* Zn2HgIn3P3S3 (space group No. 8): HSE06 hybrid DFT energy of mixing from HgInPS and ZnInPS in the R3m structure -4.425 meV/atom
* ZnHg2In3P3S3 (space group No. 8): DFT (PBEsol) energy of mixing from HgInPS and ZnInPS in the R3m structure -4.748 meV/atom